Computed values

compound; symmetry; system; method; remark; result
ZnInGaO₄; R3m, no. 160; phosphorus-on-gallium substitution, ordered cell, q = +2, no phonon-electron scattering, n_def = 1e20 cm⁻³, isotropic average; r2SCAN + T-matrix and Boltzmann transport; "this method missed its lab check on dopants that give free carriers; the defect's scattering is probably a little low; the real, disordered material conducts heat much less well"; lattice thermal conductivity κL at 300 K including only the force-constant perturbation of the defect 21.0 W m⁻¹ K⁻¹
a-SiO₂ surface with OH coverage of 4.1 nm⁻²; -; etch step (*O)3SiF + CF2(g) → (*O)2SiF-CF2-*O (CF2 inserting into the Si-O back bond), at a site with one Si that starts bonded to F at 1.56, O at 1.61, O at 1.62 and O at 1.63 Å, whose 1.61 Å bond breaks, 1.45 nm² cell; r2SCAN+rVV10; "one patch of a glass that a learned potential made; one site of one small amorphous model; the surface is metastable, as it has a lower form"; "Si-C distance at the transition state (a bond that the reaction forms) 1.93 Å; O-C distance at the transition state (a bond that the reaction forms) 1.90 Å; scissile Si–O bond length in the transition structure 1.75 Å"